DFT results

According to ωB97M-V//ωB97X-D3(BJ), gaseous MoCp(CO)2(NO) (name: dicarbonyl(cyclopentadienyl)(nitrosyl)molybdenum) has an energy change on structural relaxation of the cation after vertical ionization of -0.33 eV and an energy change of the anion on relaxation from the neutral geometry of -0.60 eV.
At the ωB97M-V//ωB97X-D3(BJ) level, gaseous CoCl2(NH3) (name: amminedichlorocobalt) shows an energy change on structural relaxation of the cation after vertical ionization of -0.33 eV and an energy change on geometry relaxation after vertical electron attachment to the neutral (anion breaks into loosely associated fragments) of -0.31 eV.
According to ωB97M-V//ωB97X-D3(BJ), gaseous Sn(iPr)(NMe2) (name: (dimethylamido)(isopropyl)tin) has an energy change on structural relaxation of the cation after vertical ionization of -0.38 eV and an energy change of the anion on relaxation from the neutral geometry of -0.18 eV.
According to ωB97M-V//ωB97X-D3(BJ), gaseous GeMe3(OCH2CF3) (name: trimethyl(2,2,2-trifluoroethoxy)germane) has an energy change on structural relaxation of the cation after vertical ionization of -0.55 eV.
According to ωB97M-V//ωB97X-D3(BJ), gaseous AlH3(PH3) (name: trihydrido(phosphine)aluminium) has an energy change on structural relaxation of the cation after vertical ionization of -1.15 eV.
According to ωB97M-V//ωB97X-D3(BJ), gaseous GaH2(OEt) (name: ethoxodihydridogallium) has an energy change on structural relaxation of the cation after vertical ionization of -0.76 eV.
According to ωB97M-V//ωB97X-D3(BJ), gaseous SiCl2(OH2) (name: aquadichlorosilicon) has an energy change on structural relaxation of the cation after vertical ionization of -0.96 eV.
At the ωB97M-V//ωB97X-D3(BJ) level, gaseous NCO (name: the neutral radical of the isocyanato ligand) shows an energy change on structural relaxation of the cation after vertical ionization of -0.29 eV and an energy change of the anion on relaxation from the neutral geometry of -0.16 eV.